{"compound": "aqueous-phase [VO(OH)(H2O)4]+", "system": "distorted octahedral, S = 1/2", "method": "B3LYP-D4/C-PCM with no outer waters", "V–O bond length for the oxo ligand [angstrom]": 1.595, "bond distance between vanadium and the hydroxyl oxygen [angstrom]": 1.867, "minimum V–O(H2O) bond distance [angstrom]": 2.069, "longest V–OH2 bond length [angstrom]": 2.345}